Computed values

Formula & Symmetry & System & Method & Result \\
\hline
Co2ZnB & P21/m, No. 11 & - & r2SCAN & density of states within about 0.4 eV of the Fermi level 0.694 states/eV per atom \\
orthorhombic Sr$_2$HfS$_4$ & Pbam & (100) slab, film thickness 7.3 Å & r2SCAN & surface energy 0.91 J/m2 \\
trirutile zinc tantalate & - & (100) slab, film thickness 4.7 Å & r2SCAN & electron affinity 3.99 eV \\
monoclinic Ga$_2$Al$_3$P$_5$ & C2 & - & LDA & computed band gap 1.48 eV \\
hexagonal ScAgGa & P6$_3$/mmc & (11-20) slab, film thickness 6.7 Å & r2SCAN+rVV10 & surface energy 1.68 J/m2 \\
monoclinic Ta$_5$C$_2$N$_3$ & Cm & point defect v$_\text{Ta}$[0] (site 1 of 5), 30-site supercell & r2SCAN & density of states within about 0.4 eV of the Fermi level 0.407 states/eV per atom \\
ScAlN2 & P2/m & - & DD-RSH-CAM & computed widest gap near the Fermi level 2.334 eV; computed gap between filled and empty levels 2.334 eV \\
PdNb2Te6 & - & Mo substituting for Nb in a sheet, 1 in 6 & rev-vdW-DF2 & work function 4.60 eV \\
rhombohedral PtPdNi$_2$ & R3m & (11-20) slab, film thickness 5.3 Å & PBEsol+DMFT & computed band gap 0.00 eV \\
trigonal VWTaC$_3$ & P3m1 & (11-20) slab, film thickness 6.1 Å & PBEsol & density of states within about 0.2 eV of the Fermi level 0.567 states/eV per atom \\
monoclinic Pt$_5$Cu & C2/m & - & PBEsol & elastic Debye temperature 279.6 K \\
tetragonal Nb$_5$W$_2$ & I4/mmm & - & r2SCAN & density of states within about 0.4 eV of the Fermi level 0.959 states/eV per atom \\
tetragonal AgSO$_4$ (silver(II) sulfate) & I-4 & (100) slab, film thickness 8.8 Å & r2SCAN & work function 7.47 eV \\
tetragonal yttrium disilicide & - & point defect Ag$_\text{Si}$, 12.5% Ag doping & HSE06 & density of states within about 0.4 eV of the Fermi level 0.275 states/eV per atom \\
orthorhombic KAu$_3$Sn$_3$ & Pmmn & (001) slab, film thickness 9.3 Å & r2SCAN & surface energy 0.51 J/m2 \\
monoclinic Ga$_3$Al$_2$NP$_4$ & Cm & (010) slab, film thickness 7.5 Å & PBEsol & ionization energy 5.58 eV \\